r²SCAN+rVV10 predicts that PdZrSe₄ (No. 10) (+2.4% uniaxial strain along [001]) has a density of states within about 0.2 eV of the Fermi level of 0.195 states/eV per atom. r2SCAN gives cubic perovskite NbBaO₃ (+1.5% uniaxial strain along [110]) a density of states within about 0.2 eV of the Fermi level of 0.253 states/eV per atom, an energy relative to the unstrained cell of 2.231 meV/atom and a uniaxial stress, positive in tension of 3.450 GPa.